Computed values

Q: What does RPBE on r²SCAN+rVV10 geometries give for single Sn atom on freestanding 1T-TiS2 monolayer with one S vacancy in the top S layer (remark: the same calculation in r2SCAN+rVV10 missed its lab check)?
A: The binding energy (at its deepest site, against the free atom, positive if bound) is 2.57 eV, the energy relative to the free atom (at the transition state for passing through) is 0.62 eV, the energy relative to an adatom on the pristine sheet (at its deepest site) is 0.32 eV and the energy relative to an adatom on the pristine sheet (at the transition state for passing through) is 3.51 eV.

Task: estimate the PBEsol on rescaled r²SCAN geometries result for the Mn-H pair (Mn on Cu's site and interstitial H) in Cu in Fm-3m (108-site supercell, 3.13 Å apart, sharing 3 host neighbours, H beside 6 Cu) (remark: not checked against measurements).
Answer: binding energy (positive if they attract) -0.035 eV